First-principles data

DFT-r2SCAN predicts that Y6Ge3AsS2 (C2/m, #12) has an unscreened free-electron (Drude) plasma energy of 2.60 eV, a smallest principal value of unscreened ħω_p of 1.95 eV, a lowest bulk plasmon energy of 15.96 eV, a solar absorptance at zero transmittance of 59 %, a T_vis of a 10 nm film of 47 % and an energy width ΔE of the hyperbolic window of 0.00 eV.